| Crystal | Symmetry | Method | Remark | Result |
|---|---|---|---|---|
| monoclinic HgC4N2H4Cl2 | C2/m | GW (G0W0@r2SCAN) | - | computed minimum vertical gap between the valence and conduction bands 4.85 eV; QP weight at the VBM 0.78; Z(CBM) 0.78; computed electronic band gap E_g with SOC included 4.51 eV; computed smallest direct gap including spin–orbit coupling (SOC) 4.79 eV |
| perovskite DyNiO3 | Pnma | r2SCAN+U | 4f levels left out | non-4f contribution to the total magnetic moment 1 μB per formula unit; non-4f contribution to the magnetisation 0.22 T; Fermi-level spin polarization in percent (4f moments excluded) 100 |
| orthorhombic NdZn2 | Imma | DFT-r2SCAN | - | CIELAB lightness 78; a* 3; b* coordinate in CIELAB colour space 7; CIELAB chroma C* 8 |
| rhombohedral RbSr2IO6 | R-3 | DFT-r2SCAN | - | magnitude of C_Q(Sr) 43.1 MHz; highest-frequency Sr NQR line 7.19 MHz; electric field gradient V_zz at I -0.47 ×10²¹ V/m²; asymmetry parameter of the electric field gradient at I 0.00; magnitude of C_Q(I) 7.90 MHz; highest-frequency I NQR line 2.37 MHz |